Simulation summary

[DFT-r2SCAN] Hf2ON2 in P-3c1: atomic volume = 12.6 Å³ per atom
[DFT-r2SCAN] In2AgRbTe4 in C2/c: volumetric mass density = 5.11 g/cm^3, E_compound − E_competing phases = -2 meV atom⁻¹, E_coh per atom = 2.83 eV per atom
[phonons alone in r2SCAN, at 300 K] SnTi4C3 in P63/mmc: electron MFP at 300 K from r²SCAN = 9.9 nm
[DD-r2SCANH with spin-orbit coupling] Cs3CuSiTe3Se in Cm: calculated bandgap = 2.67 eV